Simulation summary

Calculations on KPuO2(CO3) (P63/mmc, hexagonal) (T = 300 K) with DFT (r2SCAN) yield a phonon thermal conductivity in the a direction inside one 100 nm grain of 2.9 W/(m·K), an intragranular κ_lat along the b axis (grain size 100 nm) of 2.9 W/(m·K) and a phonon thermal conductivity in the c direction inside one 100 nm grain of 1.1 W/(m·K).

With DFT (r2SCAN), we obtain for Ca(HSeO3)2·H2O (P-1, triclinic) (T = 300 K) a phonon thermal conductivity in the c direction inside one 100 nm grain of 1.9 W/(m·K).

Calculations on Pt(SO4)2 (platinic sulfate) (C2/m, monoclinic) (T = 300 K) with r2SCAN+rVV10 yield a phonon thermal conductivity in the a direction inside one 100 nm grain of 1.6 W/(m·K), an intragranular κ_lat along the b axis (grain size 100 nm) of 0.56 W/(m·K) and a phonon thermal conductivity in the c direction inside one 100 nm grain of 12 W/(m·K).

With DFT (r2SCAN), we obtain for CaSe2O5 (calcium pyroselenite) (Pbcn, orthorhombic) (T = 300 K) a phonon thermal conductivity in the a direction inside one 100 nm grain of 1.0 W/(m·K) and a phonon thermal conductivity in the c direction inside one 100 nm grain of 1.1 W/(m·K).

Calculations on NASICON-type calcium zirconium phosphate (T = 300 K) with DFT (r2SCAN) yield a phonon thermal conductivity in the c direction inside one 100 nm grain of 1.1 W/(m·K).

With DFT (r2SCAN), we obtain for V2O5 (Cc) (at 300 K) a phonon thermal conductivity in the a direction inside one 100 nm grain of 2.9 W/(m·K), an intragranular κ_lat along the b axis (grain size 100 nm) of 1.6 W/(m·K) and a phonon thermal conductivity in the c direction inside one 100 nm grain of 2.5 W/(m·K).

Calculations on tavorite-type lithium iron sulfate fluoride (T = 300 K) with r2SCAN+U yield a phonon thermal conductivity in the a direction inside one 100 nm grain of 2.2 W/(m·K), an intragranular κ_lat along the b axis (grain size 100 nm) of 2.3 W/(m·K) and a phonon thermal conductivity in the c direction inside one 100 nm grain of 2.0 W/(m·K).

With DFT (r2SCAN), we obtain for SnO(SO4) (C2/c) (at 300 K) a phonon thermal conductivity in the a direction inside one 100 nm grain of 2.5 W/(m·K), an intragranular κ_lat along the b axis (grain size 100 nm) of 1.7 W/(m·K) and a phonon thermal conductivity in the c direction inside one 100 nm grain of 3.6 W/(m·K).

Calculations on Gd(SO4)Cl (P21/c, monoclinic) (T = 300 K) with DFT (r2SCAN) yield an intragranular κ_lat along the b axis (grain size 100 nm) of 1.3 W/(m·K).

With DFT (r2SCAN), we obtain for CaMg2(PO4)2 (P-3, trigonal) (T = 600 K) a phonon thermal conductivity in the a direction inside one 100 nm grain of 1.9 W/(m·K), an intragranular κ_lat along the b axis (grain size 100 nm) of 1.9 W/(m·K) and a phonon thermal conductivity in the c direction inside one 100 nm grain of 1.7 W/(m·K).

With DFT (r2SCAN), we obtain for LaTa3O9 (Pnma, orthorhombic) (T = 300 K) a phonon thermal conductivity in the a direction inside one 100 nm grain of 1.9 W/(m·K), an intragranular κ_lat along the b axis (grain size 100 nm) of 4.5 W/(m·K) and a phonon thermal conductivity in the c direction inside one 100 nm grain of 1.6 W/(m·K).

With DFT (r2SCAN), we obtain for Lu2(CN2)3 (lutetium carbodiimide) (R-3c, rhombohedral) (T = 300 K) a phonon thermal conductivity in the c direction inside one 100 nm grain of 4.9 W/(m·K).